Computed values

r2SCAN+U with independent particles and HSE06's gap, at 589 nm run on LaMoO₃ (Pnma, orthorhombic), gap: HSE06, wavelength: 589, thickness: 500 finished: n at 589 nm (for ħω < direct Eg) = 2.44, birefringence at 589 nm (if below the direct band gap) = 0.049
r2SCAN with independent particles and HSE06's gap, at 589 nm run on Ba₄YBi₂TaO₁₂ (P2/m, monoclinic), gap: HSE06, wavelength: 589, thickness: 500 finished: n at 589 nm (for ħω < direct Eg) = 2.30, birefringence at 589 nm (if below the direct band gap) = 0.345
r2SCAN with independent particles and G0W0's gap, at 589 nm run on orthorhombic CaHfO₃ (Pnma, orthorhombic), gap: G0W0, wavelength: 589, thickness: 500 finished: n at 589 nm (for ħω < direct Eg) = 1.93, birefringence at 589 nm (if below the direct band gap) = 0.015
r2SCAN with independent particles and HSE06's gap, at 589 nm run on Cs₆Lu₈O₁₂(O₂)₃ (P1̄, triclinic), gap: HSE06, wavelength: 589, thickness: 500 finished: n at 589 nm (for ħω < direct Eg) = 1.89, birefringence at 589 nm (if below the direct band gap) = 0.065
r2SCAN with independent particles and HSE06's gap, at 589 nm run on K3As4OBr2Cl4F7 (P1), gap: HSE06, wavelength: 589, thickness: 500 finished: n at 589 nm (for ħω < direct Eg) = 1.68, birefringence at 589 nm (if below the direct band gap) = 0.347
r2SCAN with independent particles and HSE06's gap, at 589 nm run on LaBiTc2O10 (P1), gap: HSE06, wavelength: 589, thickness: 500 finished: n at 589 nm (for ħω < direct Eg) = 2.27, birefringence at 589 nm (if below the direct band gap) = 0.047
r2SCAN with independent particles and HSE06's gap, at 589 nm run on ZnAl₃ZrN₅ (R3m, rhombohedral), gap: HSE06, wavelength: 589, thickness: 500 finished: n at 589 nm (for ħω < direct Eg) = 2.40, birefringence at 589 nm (if below the direct band gap) = 0.038
r2SCAN with independent particles and HSE06's gap, at 589 nm run on brookite TiO2 (Pbca), gap: HSE06, wavelength: 589, thickness: 500 finished: n at 589 nm (for ħω < direct Eg) = 2.46, birefringence at 589 nm (if below the direct band gap) = 0.093
r2SCAN with independent particles and r2SCANh's gap, at 589 nm run on Ti2PoO6 (Pbcn), gap: own, wavelength: 589, thickness: 500 finished: n at 589 nm (for ħω < direct Eg) = 2.66, birefringence at 589 nm (if below the direct band gap) = 0.177
r2SCAN+rVV10 with independent particles and HSE06's gap, at 589 nm run on Li₂ScZrSb₈O₁₅N (C2, monoclinic), gap: HSE06, wavelength: 589, thickness: 500 finished: n at 589 nm (for ħω < direct Eg) = 2.22, birefringence at 589 nm (if below the direct band gap) = 0.068
r2SCAN with independent particles and HSE06's gap, at 589 nm run on Lu₂ZrO₅ (Cmc2₁, orthorhombic), gap: HSE06, wavelength: 589, thickness: 500 finished: n at 589 nm (for ħω < direct Eg) = 1.91, birefringence at 589 nm (if below the direct band gap) = 0.046
r2SCAN with independent particles and HSE06's gap, at 589 nm run on Hf₂TiNb₃O₉N₃ (P2₁, monoclinic), gap: HSE06, wavelength: 589, thickness: 500 finished: n at 589 nm (for ħω < direct Eg) = 2.62, birefringence at 589 nm (if below the direct band gap) = 0.148